First-principles data

## Rb₂PtO₂ (rubidium platinum oxide) in No. 139
DFT (r2SCAN) results
absolute value of the nuclear quadrupole coupling constant of oxygen: 0.158 MHz
highest NQR transition frequency for O: 0.048 MHz

## Sr-Pd-In compound Sr₅Pd₂In in No. 140
DFT (r2SCAN) results
absolute value of the nuclear quadrupole coupling constant of indium: 6.23 MHz
highest NQR transition frequency for In: 1.04 MHz

## Hf-Cu-Al compound Hf₂CuAl in No. 123
DFT (r2SCAN) results
absolute value of the nuclear quadrupole coupling constant of copper: 4.98 MHz
highest NQR transition frequency for Cu: 2.49 MHz
main component Vzz of the EFG tensor at Al: -2.24 ×10²¹ V/m²
Al quadrupolar asymmetry parameter ηQ: 0.00
absolute value of the nuclear quadrupole coupling constant of aluminum: 7.93 MHz
highest NQR transition frequency for Al: 2.38 MHz

## La-Ni-Sn compound LaNi₂Sn in No. 62
DFT (r2SCAN) results
absolute value of the nuclear quadrupole coupling constant of nickel: 18.4 MHz
highest NQR transition frequency for Ni: 9.51 MHz
main component Vzz of the EFG tensor at Sn: 11.8 ×10²¹ V/m²
Sn quadrupolar asymmetry parameter ηQ: 0.35